First-principles data

We ran r²SCAN on Ca5Pt3 (I4/mcm) and found that its formation energy is -0.8 eV per atom.